Cd1 S1 (space group P6₃mc), substitutional selenium impurity at the sulfur site (site 2 of 4), on 1 of 24 sublattice sites by r2SCAN (remark: doubtful: it includes the strain energy of another functional's geometry) => substitutional energy 0.2 eV
α-HgS, substitutional arsenic impurity at the sulfur site, on 1 of 12 sublattice sites by PBEsol => substitutional energy 1.2 eV
ilmenite-type ZnGeO3 (space group R-3), B substituting for Zn, 1 in 8 by revPBE+D3(BJ) (remark: doubtful: it includes the strain energy of another functional's geometry) => substitutional energy 1.0 eV
ZrTi3Si4 (space group Cmc21), Al substituting for Si (site 3 of 3), 1 in 16 by AM05 (remark: doubtful: it includes the strain energy of another functional's geometry) => substitutional energy 1.1 eV
Cd2 Mg1 O6 Zn3 (space group P3m1), substitutional aluminum impurity at the zinc site (site 2 of 3), on 1 of 9 sublattice sites by MACE-MPA-0 (machine-learned potential) => substitutional energy -3.6 eV
Hf1 O8 Si2 Zr1 (space group I4̄m2), substitutional aluminum impurity at the silicon site (site 1 of 2), on 1 of 6 sublattice sites by SevenNet-0 (machine-learned potential) => substitutional energy 2.2 eV
Hg3 Mg5 (space group P6₃/mcm), substitutional zinc impurity at the mercury site, on 1 of 12 sublattice sites by MACE-MPA-0 (machine-learned potential) => substitutional energy 0.4 eV
Mo1 Si4 W1 (space group P2), substitutional rhenium impurity at the tungsten site (site 2 of 2), on 1 of 6 sublattice sites by PBEsol => substitutional energy 0.6 eV